First-principles data

DFT-r2SCAN gives the (1 0 0) surface of Pt8PdCu2 (space group C2/m) (13.4 Å thin film) a workfunction of 5.12 eV.
DFT (LDA) predicts that Nb_Ta (site 1 of 2) in Ta2MoSi2C5 (space group P3m1) (x_Nb = 25%) has a density of states within about 0.4 eV of the Fermi energy of 0.446 states/eV per atom.
DFT-HSE06 gives a (001)-oriented film of Mg5In2Sn2 (thickness ≈ 12 Å, indices referred to the ordered cell, Al substituted for the outermost In) a workfunction of 3.75 eV.
r2SCAN+rVV10 predicts that Re_Co in CsCl-type cobalt monosilicide (space group Pm-3m) (1 out of 16) has a substitutional energy of 0.61 eV.
DFT-PBEsol predicts that the (0 1 0) surface of ordered Ge0.75Si0.25 (space group P2_1/m) (11.8 Å thick hydrogen-passivated film) has a VBM depth below vacuum of 4.36 eV.
DFT-r2SCAN predicts that the (10-10) surface of TiCoAl (space group P63/mmc) (10.8 Å film) has a surface energy γ of 2.49 J m⁻².
DFT-PBEsol predicts that Ge_As in ordered Ga0.75Al0.25P0.5As0.5 (space group P-4m2) (1 out of 8) has a calculated largest energy gap near the Fermi level of 0.892 eV and a calculated HOMO-LUMO gap of 0.000 eV.
DFT-PBEsol gives the (1 0 0) surface of Cu2ZnO3 (space group Pmmn) (7.8 Å thin film) an E_vac − E_CBM of 4.70 eV.
DFT-r2SCAN predicts that the (0 1 0) surface of gallium niobate (space group Pnc2) (9.3 Å thin film) has a VBM depth below vacuum of 9.05 eV.
HLE17 gives HfPtS2Se2 (space group P3m1) a calculated largest energy gap near the Fermi level of 0.662 eV and a calculated HOMO-LUMO gap of 0.662 eV.
DFT-r2SCAN predicts that MnSbS2Br (space group C2/m) has a largest on-site spin moment of 4.483 μB.
DFT (LDA) predicts that a (010)-oriented film of Ta2NbP (approximately 14 Å thick, indexed in the unit cell of the ordered structure) has a calculated energy gap of 0.00 eV.